Within PBEsol+SOC, Co4Al3Si in P4/mmm (at p = 10 GPa) is found to have a magnetic moment of 0.12 μB per atom.

ordered In0.125Ga0.875Se0.625S0.375 in P3m1 (-3% (0001) biaxial strain) was studied in PET-MAD-S 1.6+D3(BJ) (machine-learned potential), where its E_strain equals 18.14 meV atom⁻¹ and its direction-averaged in-plane stress σ_ip (positive for tension) equals -4.316 GPa.